Simulation summary

Q: What does HSE06 give for Cs5BrF4 (C2/m)?
A: The calculated bandgap is 5.80 eV.

Q: What does r2SCAN give for CsNa3Hg (P21/m)?
A: The shortest Na–Hg distance is 3.17 Å and the shortest Cs–Hg distance is 3.86 Å.